Simulation summary

| formula | case | functional | remark | shift in the average of the top and bottom electron barriers on switching the polarization from down to up [eV] | net energy change on reversing the polarization from down to up [J m⁻²] |
|---|---|---|---|---|---|
| shorted metal-ferroelectric-metal structure of Pca2_1 Hf₀.₅Zr₀.₅O₂(111) with Ru(0001) as top and bottom electrodes | 6 cation planes thick, ordered alloy, hcp Ru strained to fit the film, abrupt single-domain model, polarization counted from cubic fluorite, with 1/2 N added for each outermost cation at its top interface | LDA on r2SCAN+rVV10 geometries | not checked against measurements | -0.04 | -0.48 |
| a shorted capacitor of polar (Pca21) Hf0.5Zr0.5O2 (001) between Mo(110) electrodes | 8 cation planes thick, ordered alloy, bcc Mo strained to fit the film, abrupt single-domain model, polarization counted from cubic fluorite, with 1/2 O removed and 1/2 N added for each outermost cation at its top interface | RPBE on r2SCAN+rVV10 geometries | not checked against measurements | 0.02 | -0.05 |